Calculated properties

an N vacancy in a stack of monoclinic ZrO2(010) between TiN(001) electrodes, 4.2 Å inside the electrode from interface 1, at a site bonded to 6 Ti, 9.2×10¹³ per cm² by PBEsol (remark: one site in one model; not checked against measurements) => formation energy with the electron reservoir at the electrode Fermi level and N$_{2}$ molecules as the atomic reservoir 2.53 eV
O_i in the Ru(0001)/a-SiO$_{2}$/Ru(0001) stack with 1.1 excess O per nm², interface 2, 1.1 Å from the electrode's surface plane, 10.5×10¹³ /cm² by HSE06 (remark: one site in one model; its own relaxation would lower it; run without spin; not checked against measurements) => formation energy with the electron reservoir at the electrode Fermi level and O$_{2}$ molecules as the atomic reservoir -2.87 eV
H_i in a supercell of m-HfO$_{2}$(010) between TiN(001) electrode slabs, host: monoclinic HfO$_{2}$, distance from electrode surface plane: 7.8 Å at interface 1, defects per unit area: 9.4×10¹³ cm⁻² by r2SCAN (remark: one site in one model; only one void was searched; not checked against measurements) => formation energy with the electron reservoir at the electrode Fermi level and H$_{2}$ molecules as the atomic reservoir 0.49 eV
O vacancy (V_O) in an MIM stack of amorphous HfO$_{2}$ with W(110) electrodes, in a-HfO$_{2}$, 7.4 Å from the outermost atomic plane of the electrode at interface 1, coordinated by 3 Hf, 8.8×10¹³ cm⁻² by r2SCAN (remark: one site in one model; only metastable here; includes a wider rearrangement of the stack; a lone defect's would differ; not checked against measurements) => formation energy with the electron reservoir at the electrode Fermi level and O$_{2}$ molecules as the atomic reservoir 5.99 eV, oxygen scavenging energy of this site, with the O ending as an interstitial in the electrode interior (negative = favorable) 6.16 eV, interface segregation energy of O from this site, nearer interface (negative if favourable) 1.48 eV
Si on Hf's site in a stack of orthorhombic Hf0.5Zr0.5O2 between W(001) electrodes, 1.0 Å from the electrode's outer plane at interface 1, at a site bonded to 6 O, 7.5×10¹³ per cm² by HSE06 (remark: one site in one model; the defect moves or rebonds away from this site; includes a wider rearrangement of the stack; a hybrid's energy for a metal is a doubtful reference; not checked against measurements) => formation energy at the electrode Fermi level, referenced to Si and hcp Hf 1.67 eV
F replacing O in the Ti$_{3}$AlC(001) / a-HfO$_{2}$ / Ti$_{3}$AlC(001) stack, in a-HfO$_{2}$, 8.6 Å from the outermost atomic plane of the electrode at interface 1, coordinated by 3 Hf, 7.2×10¹³ cm⁻² by r2SCAN (remark: one site in one model; includes a wider rearrangement of the stack; not checked against measurements) => defect formation energy, E$_{F}$ set by the metal electrode, μ from the total energies of the F$_{2}$ and O$_{2}$ molecules 0.39 eV
O vacancy (V_O) in an MIM stack of amorphous Al$_{2}$O$_{3}$ with Mo(110) electrodes, N = 8.9×10¹³ cm⁻², 1.1 Å from the electrode's outermost plane at interface 1, site with 1 Al and 3 Mo bonds by HSE06 (remark: one site in one model; not checked against measurements) => formation energy with the electron reservoir at the electrode Fermi level and O$_{2}$ molecules as the atomic reservoir 4.02 eV, oxygen scavenging energy of this site, with the O ending as an interstitial in the electrode interior (negative = favorable) 3.62 eV, interface segregation energy of O from this site, nearer interface (negative if favourable) -0.13 eV
O site occupied by Cl in a stack of amorphous SiO$_{2}$ between two Mo(110) contacts with an extra 1.8 O per nm², N = 8.9×10¹³ cm⁻², 2.0 Å from the electrode's outermost plane at interface 1, site with 2 Mo and 1 Si bonds by HSE06 (remark: one site in one model; the defect moves or rebonds away from this site; includes another atom's leaving its site; includes a wider rearrangement of the stack; not checked against measurements) => defect formation energy, E$_{F}$ set by the metal electrode, μ from the total energies of the Cl$_{2}$ and O$_{2}$ molecules 1.73 eV
interstitial O in a stack of monoclinic HfO2(010) between Mo(110) electrodes, 3.4 Å inside the electrode from interface 1, 9.4×10¹³ per cm² by r2SCAN (remark: one site in one model; not checked against measurements) => formation energy with the electron reservoir at the electrode Fermi level and O$_{2}$ molecules as the atomic reservoir -0.77 eV
Pt(111)/m-HfO$_{2}$(010)/Pt(111) stack with an interstitial H, interface 1, 1.7 Å from the electrode's surface plane, 9.4×10¹³ /cm² by LAK (remark: one site in one model; run without spin; not checked against measurements) => formation energy with the electron reservoir at the electrode Fermi level and H$_{2}$ molecules as the atomic reservoir -0.14 eV